Within r2SCAN+rVV10 on r2SCAN geometries, the recoil ejection of H from the surface of (2×1)-reconstructed Si(100) surface with one H per dimer atom, to which 0.8 HCl per nm² are then added (H bonded to 1 surface Si atom and 0.49 Å lower than the highest atom, initial velocity along the outward normal, 1.18 nm² supercell, T = 0 K) (remark: the same calculation in r2SCAN missed its lab check on differences between elements' cohesive energies) is found to have a neutral H removal energy at frozen geometry of 3.52 eV.
The recoil ejection of SiCl3 from the surface of H-passivated Si₀.₅Ge₀.₅(100)-2×1 (one H on every dimer atom) after an uptake of 2.4 HCl/nm² (SiCl₃ launched as a whole along the outward normal, its Si having 1 bond to surface Ge and lying 1.08 Å below the outermost atom, 1.22 nm² surface cell, T = 0 K) was studied in RPBE on r2SCAN geometries (remark: not checked against measurements), where its neutral SiCl₃ removal energy at frozen geometry equals 2.19 eV.
Within HSE06 on r2SCAN geometries, the recoil ejection of CH3 from the surface of α-cristobalite SiO2(101) with 4.9 OCH3 per nm² (CH₃ launched as a whole along the outward normal, its C having 1 bond to surface O and lying 1.02 Å below the outermost atom, 1.63 nm² surface cell, T = 0 K) (remark: not checked against measurements) is found to have a neutral CH₃ removal energy at frozen geometry of 4.65 eV.